With HSE06, we obtain for Rb2LiAuH6 [I4/mmm] (-1% uniaxial strain along [100]) an atomic volume of 16 Å^3/atom. Calculations on MgBeSnPbP4 [Aem2] with PBEsol yield an atomic volume of 23 Å^3/atom. Calculations on NiGaSe2 [P-4m2] (at 6 gigapascals) with r2SCAN yield an atomic volume of 19 Å^3/atom. Calculations on Ti2S3 [R-3] with GFN1-xTB (tight binding) (remark: doubtful: it relaxed to a cell whose proportions differ from the given one's by over 8%) yield an atomic volume of 18 Å^3/atom. Calculations on ordered Zn0.5Hg0.5S0.25Se0.75 [P3m1] (biaxially strained by +2.4% in the (0001) plane) with PET-MAD-S 1.6 (machine-learned potential) yield an atomic volume of 26 Å^3/atom. With PET-MAD-S 1.6 (machine-learned potential), we obtain for PbZr5C3Ge3 [P3m1] an atomic volume of 21 Å^3/atom. With r2SCAN+rVV10, we obtain for Ti3SSe2Te3 [P3m1] an atomic volume of 24 Å^3/atom. Calculations on LaCuAg3Si2 [Amm2] (biaxially strained by -3% in the (001) plane) with PET-OMat-S (machine-learned potential) yield an atomic volume of 18 Å^3/atom.